transition-state theory on optB88-vdW//r²SCAN+rVV10 run on bare Ru(0001), (dimethylamino)trimethylsilane adsorbed, 1.01 nm² cell, gas at 10 Pa (remark: not checked against measurements) finished: log10 of the equilibrium fractional coverage by the intact molecule, ignoring reactions (250 °C) = -3.6